At the r²SCAN+D3(BJ) level, a two-dimensional (2D) nanosheet of ScI₃ [No. 148] (3 layers thick) shows a cleaving energy of 0.21 J/m².
According to PET-OMAD-S+D3(BJ) (machine-learned potential), a two-dimensional (2D) nanosheet of W₂S₃Te [No. 12] (1L nanosheet) has a cleaving energy of 0.90 J/m².
According to r²SCAN+D3(BJ), a sheet of MoReSe4 [Pmmn] (2 layers) has a cleaving energy of 0.49 J/m².
At the LDA level, a two-dimensional (2D) nanosheet of Sn₂O₃ [No. 12] (2 layers thick) shows a cleaving energy of 0.55 J/m².